First-principles data

Q: What does r²SCAN give for KBPO4F (space group Cc) (remark: without LO-TO splitting)?
A: The highest optical phonon frequency at Γ is 1292 1/cm.

Q: What does r2SCAN+rVV10 give for hexagonal ordered Sr0.5Ca0.5P (space group P-62m)?
A: The mean vibrational wavenumber of the Sr sublattice is 124 1/cm, the mean vibrational wavenumber of the Ca sublattice is 182 1/cm and the mean vibrational wavenumber of the P sublattice is 232 1/cm.